A neutral I-on-V antisite in a sheet of MgVI4 (36-atom cell) was studied in PBEsol, where its work function Φ equals 4.9 eV.